compound & symmetry & system & method & remark & result & measured \\
\hline
eitelite Na2Mg(CO3)2(0001) surface & - & - & DD-RSH-CAM, as a correction to r2SCAN+rVV10 & - & ionization energy (IE) calculated with the DD-RSH-CAM hybrid functional 8.19 eV; EA (DD-RSH-CAM) -1.85 eV & - \\
BaNi2Sn2 & No. 12 & - & r2SCAN+rVV10 & - & elongation of the Wulff shape 1; flatness of the equilibrium crystal habit 1.464; area fraction of the dominant facet family in the Wulff shape 31 %; mean surface energy of the equilibrium morphology 0.97 J/m^2; formation energy at a particle size of 5 nm -0.254 eV/atom; sphericity (Wulff construction) 0.92 & - \\
SrPtGa & Pnma & - & DFT (r2SCAN) & - & atomic volume 22 Å3/atom & - \\
Cd2SnSiP4 & No. 82 & copper substituting for cadmium (CuCd) & r2SCAN, against HSE06's band edges & - & defect acceptor level above the valence band edge 0.45 eV; min(ET − EV, EC − ET) for the deepest defect level 0.45 eV & - \\
SrAlSiH & No. 156 & - & DD-RSH-CAM with spin-orbit coupling & - & calculated difference between the lowest direct and fundamental band gaps (E_dir − Eg) in DD-RSH-CAM 0.59 eV & - \\
LaAlTeO6 & No. 163 & - & hybrid DFT (HSE06) & - & bulk modulus calculated with the HSE06 hybrid functional 152 GPa; HSE06 shear modulus G 69 GPa; elastic modulus E at the HSE06 level 180 GPa & - \\
LiNiRuSi & F-43m & (110) surface & RPBE & on (110), O next to Li, H to Ru & dissociation barrier of adsorbed H2O (RPBE) 0.40 eV; DFT-RPBE transition state energy for dissociative chemisorption of H2O -0.057 eV & - \\
CuIn3As2Se2 & No. 115 & - & r2SCAN+rVV10 & - & incompressibility 62 GPa & - \\
PbSc2O2 & No. 139 & - & DFT (r2SCAN) & - & density 6.26 g/cm^3; decomposition energy (negative if stable) 33 meV per atom; cohesive energy of the solid 5.99 eV/atom; DOS at EF 0.18 per eV per atom & - \\
RhIr4(101) surface & No. 87 & - & r2SCAN+rVV10 & - & E_vac − EF 5.0 eV & - \\
Ba2Zr3S8(31-1) surface & No. 12 & - & r2SCAN+rVV10 & - & ionization potential 5.9 eV & - \\
Ti5Ir & Cmmm & (010) surface & DFT (r2SCAN) & on (010), next to Ti & CH4 dissociation barrier relative to the adsorbed molecule at the r2SCAN level 0.33 eV; CH4 dissociation barrier starting from the gas-phase molecule at the r2SCAN level 0.198 eV; energy of dissociatively adsorbed CH4 with adjacent fragments, using the r²SCAN functional -1.77 eV; TS energy for CH4 bond scission calculated with the r2SCAN meta-GGA 0.20 eV & - \\
BaTaO3 & No. 221 & - & r2SCAN+rVV10 & - & shear modulus 103 GPa; Young's modulus E 264 GPa & - \\
FeCo5Al4 & P4/mmm & - & DFT (r2SCAN) & - & calculated energy band gap 0.0 eV & - \\
In4SnTe7 & Pmn21 & - & r2SCAN+rVV10 & - & atomic volume 38 Å3/atom & - \\
Ac3Ag3Bi4 & No. 220 & - & DFT (r2SCAN) & - & E_form -0.8 eV/atom & - \\
Sc4ZrN4 & R-3m & - & DFT (r2SCAN) & - & magnetic moment 0.0 μ_B/atom & - \\
UB12(110) surface & No. 225 & - & DFT (r2SCAN) & - & surface energy 3.3 J/m^2 & - \\
dolomite-type MgSn(BO3)2 & - & - & DFT (r2SCAN) & - & density 4.53 g/cm^3; decomposition energy (negative if stable) -24 meV per atom; cohesive energy of the solid 5.92 eV/atom & - \\
Ca48Ge7MoO64 & Fm-3m & - & DFT (r2SCAN) & the magnetic order is undecided & highest magnetic moment on any atom 1.06 μB; magnetization 0.01 T & - \\
Ca3Ga2Sn2 & No. 71 & - & the RPA on formation and cohesion (on r2SCAN's orbitals) & from white Sn & RPA-calculated E_form -0.62 eV/atom & - \\
Cr8Ru & No. 139 & - & DFT (r2SCAN) & - & shear modulus 117 GPa; Young's modulus E 269 GPa & - \\
La2Pd2O7 & No. 227 & - & r2SCAN for the defects, against the other code's G0W0 band edges & - & p-type pinning energy E_pin(p) − E_VBM(G₀W₀) -0.20 eV; depth of the n-type pinning level below the G₀W₀ quasiparticle CBM -0.51 eV & - \\
Bi2MgO5(102) surface & No. 61 & - & DFT (r2SCAN) & - & surface energy 0.9 J/m^2 & - \\
Ga2Si2O7 & P21/c & - & r2SCAN+rVV10 & - & E_form -2.6 eV/atom & - \\
TiTa2Nb2 & No. 139 & - & DFT (r2SCAN) & - & calculated energy band gap 0.0 eV & - \\
Ni2B(101) surface & No. 140 & NM calculation & RPBE & - & surface energy 2.0 J/m^2 & - \\
Rb3BiBr6 & No. 62 & - & r2SCAN+rVV10 & - & density 4.25 g/cm^3; decomposition energy (negative if stable) -7 meV per atom; cohesive energy of the solid 2.97 eV/atom & Rb3BiBr6 (phase not stated): density = 4.19 g/cm³ (single crystal) \\
MgSb2Te4 & No. 166 & - & r2SCAN with spin-orbit coupling & - & E_inv (r2SCAN, negative for inverted bands) 0.35 eV & - \\
LuGa3(NO2)4(NO3)16 & I-4 & - & HSE06+D3 & - & bandgap calculated with spin–orbit coupling (SOC) 3.89 eV; density 2.43 g/cm^3; decomposition energy (negative if stable) 3 meV per atom & - \\
eta-Ta2N3 & Pnma & (013) surface, slab: large & RPBE & - & E_ads(O) from RPBE 0.077 eV & - \\
Ba3ZnON2 & No. 123 & - & r2SCAN+rVV10 & - & density 5.68 g/cm^3; decomposition energy (negative if stable) 9 meV per atom; cohesive energy of the solid 4.24 eV/atom & - \\